Simulation summary

| crystal | symmetry | case | functional | remark | result |
|---|---|---|---|---|---|
| Sr6CN2S | P4/mmm | - | r2SCAN meta-GGA | - | energy of formation -0.49 eV/atom |
| AlB3N3P | Pmm2 | at 3 GPa | GFN1-xTB (tight binding) | doubtful | hole mass (harmonic mean over directions) 0.500 m_e |